formula  system  theory  alloy formation energy referenced to the corresponding GeSe and GeTe sheets [meV/atom]
Ge2 Se1 Te1  2D slab  PBE  8.687